Calculated properties

compound	case	functional	remark	transition level above valence band of GaN (+1/0) [eV]
N_O substitutional defect near the Al2O3/GaN(0001) interface	depth 1.1 Å in the amorphous Al2O3 from interface 1 (Ga-polar (0001) GaN/a-Al2O3), site with 2 Al and 1 Ga neighbours	DFT (r2SCAN)	one site in one model; one charge is only metastable; includes a wider rearrangement of the stack; its depth differs with its charge; the same calculation in HSE06 missed its lab check	-1.28